First-principles data

formula	space group	case	theory	m$_e$* [m0]
BiSeBr (bismuth selenobromide)	P3m1, trigonal	2D form, 1 layer	rVV10	0.21
ordered In$_{0.5}$Ga$_{0.5}$Se	P3m1, trigonal	2D form, 1 layer	LDA	0.15
Mo4S5Se2Te	Pm	sheet, 3 layers	LDA	0.84
ordered Hg$_{0.4}$Zn$_{0.6}$S	Imm2, orthorhombic	-	PBEsol	0.09